compound & space group & system & functional & remark & result \\
\hline
cubic Y2O3 & Ia-3 & Mg on Y's site, on the 24d site with 6 O neighbours at a mean 2.28 Å, with the pure elements as reservoirs & r2SCAN with HSE06 band edges & not checked against measurements & formation energy with Fermi level in mid gap 4.03 eV; most stable charge with Fermi level in mid gap -1 e \\
Si & Fd$\bar{3}$m, No. 227 & sheared along [001] on (110), cell otherwise free to relax & DFT (r2SCAN) & - & distance between the Si-Si neighbours that the load stretches most (at 35% shear strain) 2.504 Å \\
HfSiO$_4$ & I4$_1$/amd, No. 141 & phosphorus dopant on a silicon site (PSi), total spin moment of 1 μB in the 0 charge state and 0 μB in the -1 charge state & DD-r2SCAN & one charge is never the lowest (negative U); it has rearranged away from the named sites & transition level above valence band (0/-1) 5.68 eV; transition level below conduction band (0/-1) 2.91 eV \\
amorphous InGaZnO4 & - & O atom (bonded to 2 Ga and 1 Zn; 3.15 Å from the defect) at interstitial H (charge -1; as H on metal; nearest metals Ga at 1.6 Å, Zn at 1.8 Å, Zn at 2.9 Å, Zn at 3.2 Å and Zn at 3.3 Å) & LAK on r2SCAN geometries & such values missed their lab check; a learned potential made the glass; the structure isn't a minimum in HSE06; usually not the lowest form at this charge & quadrupole coupling C_Q of ¹⁷O 4.68 MHz \\